With HISS, we obtain for body-centered tetragonal indium (-1.5% biaxial strain in the (100) plane) a N(E) within ~0.2 eV of EF of 0.359 states/eV per atom and a mean Fermi speed of 18.39 10⁵ m/s.

Calculations on CaMgH2N2 (space group Pnnm) with PET-OMat-S (machine-learned potential) yield a formation energy of -0.64 eV per atom.

With HSE06+D3(BJ), we obtain for Ca2CdIBr5 (space group Cm) (+2.4% uniaxial strain along [010]) (remark: without LO-TO splitting) a highest Γ-point phonon frequency of 237 cm^-1.

Calculations on Ge2C (space group I-4m2) with HSE06 hybrid DFT (remark: doubtful) yield a calculated band gap of 0.44 eV.

Calculations on MgZnGeO4 (space group Imma) with r2SCAN+D3(BJ)-ATM yield a static dielectric constant of 9.9.

Calculations on V6Mo3ZnW2 (space group Immm) with DFT (PBEsol) yield a N(E) within ~0.4 eV of EF of 0.797 states/eV per atom, a polycrystalline shear modulus in the Voigt-Reuss-Hill approximation of 81.58 GPa, a Young's modulus (Voigt–Reuss–Hill average) of 218.9 GPa, a Poisson's ratio (Hill) of 0.342, an isotropic aggregate VP of 5.779 km/s and a vt (polycrystal) of 2.832 km/s.

With HISS, we obtain for RhTeS2 (space group C2/m) (+0.8% biaxial strain in the (001) plane) (remark: without LO-TO splitting) a highest Γ-point phonon frequency of 383 cm^-1.

With PET-OMat-S (machine-learned potential), we obtain for Pd6TeSe3 (space group R3) an atomic volume of 20.0 A^3/atom.

Calculations on Ta2Nb2Ru (space group I4/mmm) with r2SCAN meta-GGA yield a N(E) within ~0.2 eV of EF of 0.578 states/eV per atom, a polycrystalline shear modulus in the Voigt-Reuss-Hill approximation of 85.20 GPa, a Young's modulus (Voigt–Reuss–Hill average) of 226.3 GPa, a stiffness matrix element C11 of 350.9 GPa, a stiffness matrix element C12 of 171.0 GPa and a stiffness matrix element C13 of 145.5 GPa.

Calculations on NaPt2Se3 (space group R-3m) with r2SCAN meta-GGA (remark: without LO-TO splitting) yield a highest Γ-point phonon frequency of 225 cm^-1.

Calculations on SrTi2Pt2 (space group I4/mmm) (on the lattice of SrZr2Pt2) with DFT (PBEsol) yield a ρ0λ along c of 28.43 10⁻¹⁶ Ω m².

Calculations on Nb3VS10 (space group Pm) with r2SCAN0 yield a calculated lowest direct band-gap energy E_dir of 1.744 eV.